First-principles data

an O vacancy with added N near the interface of SiO2 on Si0.75Ge0.25(001) strained to Si (z = 0.3 Å into Si0.75Ge0.25, with z = 0 at interface 1) was studied in r²SCAN (remark: one site in one model; one charge is only metastable; the same calculation in HSE06 missed its lab check), where its ε(0/-1) − E_VBM, Si0.75Ge0.25 equals -0.13 eV.
Within TASK, Fe on Si's site near the interface of pseudomorphic Si0.75Ge0.25 on Si(001) (2.1 Å into the Si0.75Ge0.25 from interface 1, at a site bonded to 4 Si) (remark: one site in one model; one charge is only metastable) is found to have an ε(-1/-2) − E_VBM, Si0.75Ge0.25 of 0.98 eV.
an interstitial H defect in the near-interface region of a HfO2/SiO2/Si0.75Ge0.25(001) stack with the Si0.75Ge0.25 strained to match Si (0.6 Å into the Si0.75Ge0.25 from interface 1, the upper (001) face of Si0.75Ge0.25 against SiO2, bonded to 2 Si at charge +1, bonded to 1 Si at charge -1) was studied in HISS (remark: one site in one model; its rebonding leaves an atom further out short of a bond; the same calculation in HSE06 missed its lab check), where its ε(+1/-1) − E_VBM, Si0.75Ge0.25 equals 0.72 eV.